{"compound": "Sr₅Mo₂N₇", "space_group": "P1̄, No. 2", "method": "r2SCAN meta-GGA", "density [g/cm³]": 4.84, "energy above competing phases [meV/atom]": -12, "cohesive energy [eV/atom]": 4.94}
{"compound": "LiSn3Te4", "space_group": "I4/mmm", "method": "r2SCAN+rVV10", "density [g/cm³]": 6.12, "energy above competing phases [meV/atom]": 13, "cohesive energy [eV/atom]": 3.18, "states at Fermi level [per eV per atom]": 0.49}
{"compound": "Ti4Al2CN", "space_group": "P-3m1", "method": "r2SCAN meta-GGA", "density [g/cm³]": 4.19, "energy above competing phases [meV/atom]": 4, "cohesive energy [eV/atom]": 5.83, "states at Fermi level [per eV per atom]": 0.51, "lab value": "Ti2AlC0.5N0.5 (alloy, 211 MAX phase, P63/mmc): density = 4.2 g/cm³"}
{"compound": "RhTa₁₁N₁₂", "space_group": "C2, No. 5", "method": "r2SCAN meta-GGA", "density [g/cm³]": 14.52, "energy above competing phases [meV/atom]": 133, "cohesive energy [eV/atom]": 7.43, "states at Fermi level [per eV per atom]": 0.16}
{"compound": "Co₂FeSi", "space_group": "Fm3̄m, No. 225", "method": "r2SCAN meta-GGA", "density [g/cm³]": 7.63, "energy above competing phases [meV/atom]": -43, "cohesive energy [eV/atom]": 5.11, "states at Fermi level [per eV per atom]": 0.17}
{"compound": "RhAuBe₂", "space_group": "Fm3̄m, No. 225", "method": "r2SCAN meta-GGA", "density [g/cm³]": 11.56, "energy above competing phases [meV/atom]": 45, "cohesive energy [eV/atom]": 4.54, "states at Fermi level [per eV per atom]": 0.34}
{"compound": "YInSe₃", "space_group": "R3m, No. 160", "method": "r2SCAN+rVV10", "density [g/cm³]": 5.12, "energy above competing phases [meV/atom]": 26, "cohesive energy [eV/atom]": 4.43}
{"compound": "Hf₃₂C₁₆N", "space_group": "R3̄m, No. 166", "system": "no spin", "method": "r2SCAN meta-GGA", "density [g/cm³]": 12.55, "cohesive energy [eV/atom]": 7.55, "states at Fermi level [per eV per atom]": 0.497}
{"compound": "AlSiSe", "space_group": "R-3m", "method": "r2SCAN meta-GGA", "density [g/cm³]": 3.08, "energy above competing phases [meV/atom]": -25, "cohesive energy [eV/atom]": 4.19}
{"compound": "BaMg₂O₃", "space_group": "P3̄m1, No. 164", "method": "r2SCAN meta-GGA", "density [g/cm³]": 5.11, "energy above competing phases [meV/atom]": 339, "cohesive energy [eV/atom]": 4.90}
{"compound": "bcc palladium", "system": "no spin", "method": "r2SCAN+rVV10", "density [g/cm³]": 11.93, "cohesive energy [eV/atom]": 4.39, "states at Fermi level [per eV per atom]": 1.203, "lab value": "Pd (Fm-3m): density = 12 g/cm³ (at STP), cohesive energy = 3.903 eV per atom (enthalpy of atomisation)"}
{"compound": "Mg₃Zn₁₂SnS₁₆", "space_group": "I4̄3m, No. 217", "system": "no spin", "method": "r2SCAN meta-GGA", "density [g/cm³]": 3.70, "cohesive energy [eV/atom]": 3.29}
{"compound": "Co₄Be₃Ge", "space_group": "P4/mmm, No. 123", "method": "r2SCAN+rVV10", "density [g/cm³]": 7.55, "energy above competing phases [meV/atom]": -3, "cohesive energy [eV/atom]": 4.67, "states at Fermi level [per eV per atom]": 0.32}
{"compound": "Ti₅Se", "space_group": "C2/m, No. 12", "system": "no spin", "method": "r2SCAN meta-GGA", "density [g/cm³]": 5.30, "cohesive energy [eV/atom]": 4.61, "states at Fermi level [per eV per atom]": 0.915}
{"compound": "ordered CdTe₀.₈S₀.₂", "space_group": "R3m, No. 160", "method": "r2SCAN meta-GGA", "density [g/cm³]": 5.54, "energy above competing phases [meV/atom]": 32, "cohesive energy [eV/atom]": 2.32}
{"compound": "Ra₃Ta₄O₁₂", "space_group": "Im3̄m, No. 229", "method": "r2SCAN meta-GGA", "density [g/cm³]": 9.74, "energy above competing phases [meV/atom]": 65, "cohesive energy [eV/atom]": 6.80, "states at Fermi level [per eV per atom]": 0.19}
{"compound": "Cu4FeSe4", "space_group": "I-42m", "method": "r2SCAN meta-GGA", "density [g/cm³]": 6.03, "energy above competing phases [meV/atom]": 12, "cohesive energy [eV/atom]": 3.64, "states at Fermi level [per eV per atom]": 0.29}
{"compound": "YNiAg", "space_group": "Cmcm, No. 63", "method": "r2SCAN meta-GGA", "density [g/cm³]": 7.54, "energy above competing phases [meV/atom]": 75, "cohesive energy [eV/atom]": 4.15, "states at Fermi level [per eV per atom]": 0.56}
{"compound": "1T-palladium diselenide", "method": "r2SCAN meta-GGA", "density [g/cm³]": 7.13, "energy above competing phases [meV/atom]": 17, "cohesive energy [eV/atom]": 3.36, "states at Fermi level [per eV per atom]": 0.39, "lab value": "PdSe2 (distorted pyrite-type orthorhombic, Pbca): density = 6.77 g/cm³"}
{"compound": "HfIn", "space_group": "P4/mmm, No. 123", "method": "r2SCAN+rVV10", "density [g/cm³]": 11.56, "energy above competing phases [meV/atom]": -19, "cohesive energy [eV/atom]": 4.95, "states at Fermi level [per eV per atom]": 0.53}
{"compound": "PbMg₂₆Se₂₇", "space_group": "Fm3̄m, No. 225", "method": "B3LYP", "density [g/cm³]": 4.25, "energy above competing phases [meV/atom]": 136}
{"compound": "CeCo₂Zn", "space_group": "P6₃/mmc, No. 194", "method": "r2SCAN meta-GGA", "density [g/cm³]": 8.50, "energy above competing phases [meV/atom]": 102, "cohesive energy [eV/atom]": 3.85, "states at Fermi level [per eV per atom]": 1.07}
{"compound": "Ti₂InN MAX phase", "method": "GGA-PBEsol", "density [g/cm³]": 6.65, "energy above competing phases [meV/atom]": -68, "states at Fermi level [per eV per atom]": 0.58, "lab value": "density = 6.54 g/cm³ (hexagonal, X-ray density)"}
{"compound": "In₃AsS₂", "space_group": "Immm, No. 71", "method": "r2SCAN meta-GGA", "density [g/cm³]": 5.96, "energy above competing phases [meV/atom]": 109, "cohesive energy [eV/atom]": 3.14, "states at Fermi level [per eV per atom]": 0.25}
{"compound": "Mg₂TaIr₃", "space_group": "P3̄m1, No. 164", "method": "r2SCAN meta-GGA", "density [g/cm³]": 14.75, "energy above competing phases [meV/atom]": -19, "cohesive energy [eV/atom]": 6.11}
{"compound": "ω-zirconium", "space_group": "P6/mmm, No. 191", "system": "no spin", "method": "r2SCAN meta-GGA", "density [g/cm³]": 6.55, "cohesive energy [eV/atom]": 5.69, "states at Fermi level [per eV per atom]": 0.866, "lab value": "Zr (P63/mmc): cohesive energy = 6.316 eV per atom; Zr (ω, P6/mmm): density = 6.59 g/cm³"}
{"compound": "Sr₅Ga₆O₁₄", "space_group": "P2₁/c, No. 14", "method": "r2SCAN meta-GGA", "density [g/cm³]": 4.93, "energy above competing phases [meV/atom]": 4, "cohesive energy [eV/atom]": 5.19}
{"compound": "Ti₂Rh", "space_group": "I4/mmm, No. 139", "method": "r2SCAN meta-GGA", "density [g/cm³]": 7.23, "energy above competing phases [meV/atom]": -47, "cohesive energy [eV/atom]": 5.60, "states at Fermi level [per eV per atom]": 0.40, "lab value": "Ti2Rh (phase not stated): density = 6.76 g/cm³"}
{"compound": "La3FeO6", "space_group": "Cmc21", "method": "r2SCAN meta-GGA", "density [g/cm³]": 5.96, "energy above competing phases [meV/atom]": 1, "cohesive energy [eV/atom]": 6.59}
{"compound": "FeCo₃Al₂", "space_group": "P3̄m1, No. 164", "method": "r2SCAN meta-GGA", "density [g/cm³]": 7.01, "energy above competing phases [meV/atom]": 26, "cohesive energy [eV/atom]": 4.75, "states at Fermi level [per eV per atom]": 0.34}
{"compound": "Y₈Si₁₁", "space_group": "P6̄m2, No. 187", "method": "r2SCAN meta-GGA", "density [g/cm³]": 3.97, "energy above competing phases [meV/atom]": 156, "cohesive energy [eV/atom]": 5.07, "states at Fermi level [per eV per atom]": 0.70}
{"compound": "SnGe2Si", "space_group": "I-42d", "method": "r2SCAN meta-GGA", "density [g/cm³]": 4.92, "energy above competing phases [meV/atom]": 38, "cohesive energy [eV/atom]": 3.88}